DFT results

Ti2ZnC MAX phase
functional: PBEsol, Reuss's bound at 300 K
Reuss-averaged bulk modulus at room temperature (PBEsol): 125 GPa

Ti4As3 (I-43d)
functional: PBEsol, Reuss's bound at 300 K
Reuss-averaged bulk modulus at room temperature (PBEsol): 139.1 GPa

Zr5BeSn3 (P63/mcm)
functional: PBEsol, Reuss's bound at 300 K
Reuss-averaged bulk modulus at room temperature (PBEsol): 115.4 GPa

ordered YThSb0.5As1.5 (R-3m)
functional: PBEsol, Reuss's bound at 300 K
Reuss-averaged bulk modulus at room temperature (PBEsol): 86 GPa

ScCuSn (P63mc)
functional: PBEsol, Reuss's bound at 300 K
Reuss-averaged bulk modulus at room temperature (PBEsol): 89.6 GPa

AcNbO4 (I41/a)
functional: PBEsol, Reuss's bound at 300 K
Reuss-averaged bulk modulus at room temperature (PBEsol): 106 GPa

LaHfP2 (R-3m)
functional: PBEsol, Reuss's bound at 300 K
Reuss-averaged bulk modulus at room temperature (PBEsol): 107.7 GPa

Zr3B5C (P-62m)
functional: PBEsol, Reuss's bound at 300 K
Reuss-averaged bulk modulus at room temperature (PBEsol): 247 GPa

Ir5Zn2GeB2 (P4/mbm)
functional: PBEsol, Reuss's bound at 300 K
Reuss-averaged bulk modulus at room temperature (PBEsol): 253.9 GPa

Pr3Ta2N6 (I4/mmm)
functional: PBEsol, Reuss's bound at 300 K
Reuss-averaged bulk modulus at room temperature (PBEsol): 171.4 GPa

Nd4N3S (Pm-3m)
functional: PBEsol, Reuss's bound at 300 K
Reuss-averaged bulk modulus at room temperature (PBEsol): 123.6 GPa

LaPdGe2 (Cmcm)
functional: PBEsol, Reuss's bound at 300 K
Reuss-averaged bulk modulus at room temperature (PBEsol): 95 GPa